Am2Bi (space group I4/mmm) / r2SCAN+rVV10 / net magnetization: 1.77 T / spin polarisation P(E_F): 76 %
Y₂MgMnO₆ (space group P2₁/c) / r2SCAN+U / net magnetization: 0.32 T